With HSE06+D3(BJ), we obtain for a 2D form of Te6VZr2 (C2/m, no. 12) (1 layer) a calculated band gap of 0.00 eV.
Calculations on the FOV (001) surface (P41212, no. 92) (6.1 Å film) with LDA yield a calculated band gap of 0.00 eV.
Calculations on Ag3NaS3SeZr (R3m, no. 160) with HSE06 yield a calculated band gap of 2.27 eV.
With HSE06, we obtain for Ga2LaSc (Fm-3m, no. 225) a calculated band gap of 0.00 eV.
Calculations on the CoO4V (001) surface (C2/m, no. 12) (17.8 Å film) with PBEsol (remark: doubtful: the gap is so narrow that the bands may be crossed or inverted) yield a calculated band gap of 0.04 eV.
Calculations on AuBi2Ca (P4/nmm, no. 129) with HSE06 yield a calculated band gap of 0.00 eV.
Calculations on Fe2Ni2PdPt2 (C2/m, no. 12) with rMS-RPBEl yield a calculated band gap of 0.00 eV.
Calculations on As2Ir2Sc (Fmmm, no. 69) with rSCAN yield a calculated band gap of 0.00 eV.